Calculated properties

Calculations on a missing O atom in Hf3 N2 O3 [Cm, #8] (site 2a at 0.81 0 0.32, in the growth that favours it most) with r2SCAN with HSE06 band edges (remark: further charges may be stable) yield a formation energy with Fermi level at valence band top (charge +2) of -2.80 eV, a formation energy with Fermi level at valence band top (charge +1) of -0.72 eV and a formation energy with Fermi level at valence band top (charge 0) of 2.09 eV. With DFT (r2SCAN), we obtain for As2 Cr1 F1 [P-1, #2] an energy above hull of 185 meV/atom, a cohesive energy of 3.51 eV/atom, a states at Fermi level of 0.20 per eV per atom, an unenhanced Sommerfeld coefficient of 1.88 mJ/(mol K²) and a density of 5.00 g/cm³. Calculations on intermetallic Ca2Ag3AuGa4 [P-4m2, #115] with DFT (r2SCAN) yield a quadrupole coupling size (Au) of 25.8 MHz and a highest NQR line (Au) of 12.9 MHz. Calculations on Pb at the Mo position in molybdenite (MoS2) [P63/mmc, #194] with r2SCAN+rVV10 with HSE06 band edges yield a transition level above valence band (-1/-2) of 0.95 eV and a transition level below conduction band (-1/-2) of 0.52 eV.